Task: estimate the PBEsol result for BaPt<sub>2</sub>Cu<sub>2</sub>Au in Cccm.
Answer: formation energy from the elements -0.3 eV per atom

Q: What does PBEsol+U give for the (100) face of uranium(V,VI) oxide in Cmmm (3.5 Å film)?
A: The VBM depth below vacuum is 5.8 eV.

Q: What does EV93 give for the (001) face of rubidium ozonide in P2<sub>1</sub>/c (11.2 Å film)?
A: The VBM depth below vacuum is 3.6 eV.

Task: estimate the r²SCAN result for Na2ZnPH in P21/m (remark: doubtful).
Answer: direction-averaged hole mass m<sub>h</sub> (harmonic mean) 0.464 m_0